Calculated properties

compound, symmetry, system, method, remark, result
the gas-phase reaction Ti(OMe)3(SMe) → Ti(OMe)3 + SMe, -, -, a collision-limit estimate on r²SCAN-D4//PBE0-D3(BJ), not checked against measurements, log10 of an upper bound on the high-pressure rate constant in s⁻¹ (200 °C) -12.6; log10 of an upper bound on the high-pressure rate constant in s⁻¹ (300 °C) -6.9; log10 of an upper bound on the high-pressure rate constant in s⁻¹ (400 °C) -2.8
monoclinic ZrO2, P21/c, "vacancy of O next to interstitial H, charge -2, spin 1/2, on the O site with 4 Zr at a mean 2.21 Å, about C1 symmetry, nucleus: Zr with 1 H at 2.07 Å and 6 O at 2.07 to 2.31 Å, 3.27 Å from the atom with the most spin", DD-PBE0 on HSE06 geometries, -, net spin on the atom (in its Voronoi cell) 0.098 electrons